Computed values

We ran DFT (LDA) on GaAl<sub>2</sub>As<sub>3</sub> (space group Imm2) (at 4.5 GPa) and found that its hole mass (harmonic mean over directions) is 0.211 m_e.

We ran GW (G₀W₀@PBE) on LiSbTi<sub>2</sub>S<sub>6</sub> (space group R3) (remark: doubtful: the k-points may have missed a band edge, or a crossing of bands) and found that its calculated band gap is 1.2 eV.

We ran PBEsol+U on Mg<sub>2</sub>ZnO<sub>3</sub> (space group P-3m1) (-2% biaxial strain in the (0001) plane) and found that its calculated smallest direct gap is 3.825 eV.

When ScGeSe<sub>2</sub>I (space group I-4m2) is calculated with DFT (PBEsol), the lattice constant a is 4.214 Å, the lattice constant c is 16.53 Å, the density is 4.552 g/cm³, the mean distance to the nearest neighbour is 2.665 Å, the shortest distance from Se to its first shell of neighbours is 2.550 Å and the longest distance from Se to its first shell of neighbours is 2.696 Å.

When an isolated sheet of Pb<sub>3</sub>GeSSe<sub>2</sub>Te is calculated with HSEsol (remark: doubtful), the electron affinity is 3.5 eV.

When MgAs<sub>2</sub>O<sub>6</sub> (space group P-42<sub>1</sub>m) is calculated with DFT (r2SCAN) (remark: doubtful: it includes the strain energy of another functional's geometry), the energy relative to the P42/mnm order is 82.25 meV/atom.

When SnGe<sub>3</sub>Si<sub>2</sub>N<sub>8</sub> (space group Pm) (+0.8% uniaxial strain along [100]) is calculated with MACE-MPA-0 (machine-learned potential), the volume is 13 Å³/atom.

When zirconium disulphide (ZrS<sub>2</sub>) (space group Pca2<sub>1</sub>) is calculated with GFN1-xTB (tight binding), the shear modulus (Hill average) is 34.00 GPa, the Young's modulus (Hill average) is 87.91 GPa, the energy relative to the Fm-3m structure is -80.87 meV/atom, the Poisson's ratio (Hill average) is 0.293 and the longitudinal speed of sound in a polycrystal is 5.244 km/s.

We ran DFT (PBE) on Pt<sub>3</sub>Cd<sub>3</sub>Ga<sub>2</sub> (space group Pm) and found that its mean distance from the Cd site to its first shell of neighbours is 2.923 Å.

We ran DFT (LDA) on tungstia (WO<sub>3</sub>) (space group P4/nmm) (-1.5% biaxial strain in the (001) plane) and found that its calculated smallest direct gap is 0.541 eV. Experimentally, unstrained WO3 (P21/c) has a smallest direct gap of 3.5 eV (direct optical gap, photoelectrochemical).

We ran DFT (PBE) on niobium tin carbide MAX phase and found that its density of states within about 0.2 eV of the Fermi level is 0.450 states/eV per atom.

When La<sub>2</sub>AgZnSb<sub>4</sub> (space group P-4m2) is calculated with DFT (LDA), the density of states within about 0.2 eV of the Fermi level is 0.196 states/eV per atom.

When RuCoGeSi (space group P4mm) is calculated with SevenNet-0 (machine-learned potential) (remark: without LO-TO splitting), the highest zone-center phonon is 340 cm-1.

We ran AM05 on CoNi<sub>5</sub>O<sub>6</sub> (space group P-3m1) (-1.2% biaxial strain in the (0001) plane) and found that its calculated band gap is 0.0 eV.

When Cd<sub>2</sub>Zn<sub>3</sub>SeTe<sub>4</sub> (space group R3m) is calculated with B3LYP, the calculated band gap is 1.6 eV.

We ran DFT (PBEsol) on GaAlPAs (space group Pmm2) and found that its hole mass (harmonic mean over directions) is 0.219 m_e.